Q: What does r2SCAN give for YNi₂Ga₃ intermetallic (space group No. 191)?
A: The calculated electronic band gap is 0.0 eV.

Task: estimate the r2SCAN result for Hf4PS5 (space group C2/m).
Answer: calculated electronic band gap 0.0 eV

Task: estimate the r²SCAN+rVV10 result for Au3TiTe4 (space group P-43m).
Answer: calculated electronic band gap 0.0 eV

Task: estimate the r2SCAN result for Sc₂Ni₂Pd intermetallic (space group No. 127).
Answer: calculated electronic band gap 0.0 eV

Task: estimate the HSE06 result for As₂O₆TbTl₃ (space group No. 164) (remark: 4f levels left out).
Answer: calculated electronic band gap 3.5 eV

Q: What does HSE06 give for C₆H₂NF₅ (space group No. 9)?
A: The calculated electronic band gap is 3.9 eV.

Task: estimate the r2SCAN result for zirconium niobium carbide (ZrNb₅C₅) (space group No. 12).
Answer: calculated electronic band gap 0.0 eV

Q: What does HSE06 give for strontium silver gallium fluoride (SrAgGaF₆) (space group No. 163)?
A: The calculated electronic band gap is 4.6 eV.